Computed values

With G0W0@ωB97X-D3(BJ)//ωB97X-D3(BJ), we obtain for gaseous Ge(OH)(dmap) (name: (1-dimethylamino-2-propoxo)(hydroxo)germanium) (remark: not checked against measurements) a binding energy of occupied level 17 (counted from the highest, with levels of like energy grouped) of 20.7 eV, a binding energy of occupied level 18 (counted from the highest, with levels of like energy grouped) of 22.8 eV, a binding energy of occupied level 19 (counted from the highest, with levels of like energy grouped) of 23.7 eV, a binding energy of occupied level 20 (counted from the highest, with levels of like energy grouped) of 24.3 eV, a binding energy of occupied level 21 (counted from the highest, with levels of like energy grouped) of 29.1 eV and a binding energy of occupied level 22 (counted from the highest, with levels of like energy grouped) of 29.3 eV.
With G0W0@ωB97X-D3(BJ)//ωB97X-D3(BJ), we obtain for gaseous SiCpF3 (name: (cyclopentadienyl)trifluorosilane) (remark: not checked against measurements) a binding energy of occupied level 17 (counted from the highest, with levels of like energy grouped) of 23.1 eV, a binding energy of occupied level 18 (counted from the highest, with levels of like energy grouped) of 27.2 eV, a binding energy of occupied level 19 (counted from the highest, with levels of like energy grouped) of 37.6 eV and a binding energy of occupied level 20 (counted from the highest, with levels of like energy grouped) of 38.3 eV.